Crystal  Space group  Theory  Field gradient Vzz (Y) [×10²¹ V/m²]  Field gradient's asymmetry (Y)
tetragonal Co<sub>2</sub>Sb<sub>2</sub>Y  P4/nmm, #129  r²SCAN  0.52  0.00